DFT results

[r2SCAN+rVV10] CeEuCuTeSe₂ (space group Cmcm, orthorhombic): 5d orbital population per Ce atom (occupied states) = 1.9, 4f orbital population per Ce atom (occupied states) = 1.3, centroid of the occupied Ce 4f PDOS (E_VBM = 0) = -0.46 eV, 5d orbital population per Eu atom (occupied states) = 1.4, 4f orbital population per Eu atom (occupied states) = 6.9, centroid of the occupied Eu 4f PDOS (E_VBM = 0) = -0.11 eV
[r2SCAN+rVV10] Sr₆N₂Te₃ (space group I4/mmm, tetragonal): energy offset between the first and second valence bands = 0.00 eV
[r²SCAN] Na₂UW₂O₁₀ (space group P1̄, triclinic): effective mass of electrons along the crystallographic b axis = 6.8 m_0
[r²SCAN] Ti₂Nb₂Co (space group I4/mmm, tetragonal): 3d orbital population per Ti atom (occupied states) = 2.9, centre of gravity of the occupied Ti 3d states with respect to the Fermi energy = -1.55 eV, 4d orbital population per Nb atom (occupied states) = 4.4, centre of gravity of the occupied Nb 4d states with respect to the Fermi energy = -1.70 eV, 3d orbital population per Co atom (occupied states) = 7.8, centre of gravity of the occupied Co 3d states with respect to the Fermi energy = -2.26 eV
[r²SCAN] WFe₁₄Si (space group Cmmm, orthorhombic): V/N = 12 Å3/atom
[r²SCAN] Ti2RhIr (space group Cmmm): principal EFG component V_zz at the Ti site = -1.39 ×10²¹ V/m², electric field gradient asymmetry η at the titanium nucleus = 0.78, magnitude of C_Q(Ti) = 8.33 MHz, highest Ti NQR frequency = 1.67 MHz, principal EFG component V_zz at the Rh site = 3.05 ×10²¹ V/m², electric field gradient asymmetry η at the rhodium nucleus = 0.42
[r²SCAN] Ce₂MnN₃ (space group Immm, orthorhombic): mean atoms-in-molecules (AIM) charge on Ce = 1.88 e, mean atoms-in-molecules (AIM) charge on Mn = 1.01 e, mean atoms-in-molecules (AIM) charge on N = -1.59 e
[r²SCAN] Ca₂LaS₃ (space group Immm, orthorhombic): λ at the reflectance dip = 740 nm, reflectance at the dip minimum = 5 %
[r2SCAN+U+rVV10] LiTl2VCl5 (space group Cmc21): magnetic moment = 0.3 Bohr magnetons per atom
[r2SCAN+U+rVV10] BiCu₂Cl₆ (space group C2, monoclinic): calculated direct band gap = 0.59 eV, calculated band-gap energy (incl. SOC) = 0.58 eV
[r²SCAN] Ni₂CoGe (space group P4/mmm, tetragonal): reflectivity (450 nm) = 60 %, reflectivity (550 nm) = 65 %, reflectivity (633 nm) = 67 %, reflectivity (650 nm) = 67 %
[r²SCAN] Tl3Pu2VS6 (space group C2/m): D(E_F) = 0.12 per eV per atom
[r2SCAN+U] V(BF₄)₂ (space group C2/c, monoclinic): E_above_hull = 0.0 meV/atom, ρ = 2.42 g/cm^3
[r²SCAN] CuAlW2O8 (space group P2/c): elastic constant C11 = 321 GPa, elastic constant C12 = 136 GPa, elastic constant C13 = 136 GPa, elastic constant C22 = 293 GPa, elastic constant C23 = 141 GPa, elastic constant C33 = 277 GPa
[r²SCAN] MnCo₃N (space group Pm3̄m, cubic): mean atoms-in-molecules (AIM) charge on Mn = 0.62 e, mean atoms-in-molecules (AIM) charge on Co = 0.25 e, mean atoms-in-molecules (AIM) charge on N = -1.38 e
[r²SCAN] C15 GdRh₂: Rh–Rh nearest-neighbor distance = 2.66 Å, closest Gd–Rh contact distance = 3.12 Å
[r²SCAN] K₂OsO₂Cl₄ (space group I4/mmm, tetragonal): mean atoms-in-molecules (AIM) charge on K = 0.88 e, mean atoms-in-molecules (AIM) charge on Os = 2.13 e, mean atoms-in-molecules (AIM) charge on O = -0.81 e, mean atoms-in-molecules (AIM) charge on Cl = -0.57 e
[r²SCAN] Li₂SrSe₂ (space group P3̄m1, trigonal): energy offset between the first and second valence bands = 0.00 eV
[r2SCAN+rVV10] Si(NH2)2F2 (space group C2/m): ΔE_f = -1.4 eV atom⁻¹
[r²SCAN] Y₄CuS₂ (space group Cmcm, orthorhombic): elastic constant C44 = 36.0 GPa, elastic constant C55 = 41.3 GPa, elastic constant C66 = 61.1 GPa
[r²SCAN] LaRhAs₂ (space group Cmcm, orthorhombic): (ρλ)_max (worst transport axis) = 48.0 ×10⁻¹⁶ Ω m²
[r2SCAN+rVV10] La₆P₅Te (space group C2/m, monoclinic): DOS at E_F with SOC = 0.21 per eV per atom
[r2SCAN+rVV10] C₈H₁₈BrLiN₂O₄ (space group Fdd2, orthorhombic): elastic constant C44 = 3.3 GPa, elastic constant C55 = 16.5 GPa, elastic constant C66 = 7.1 GPa
[HSE] CsUNpO6 (space group Imma): calculated direct band gap = 2.97 eV